DFT results

* a-InGaZnO4 at a low density of 5.24 g/cm³, Zn atom (bonded to 4 O at 1.90 to 2.01 Å), pristine structure from quench run 3: r2SCAN (remark: such values missed their lab check; a learned potential made the glass) ⁶⁷Zn NMR quadrupolar coupling parameter C_Q -14.9 MHz, asymmetry parameter η of the electric field gradient tensor 0.30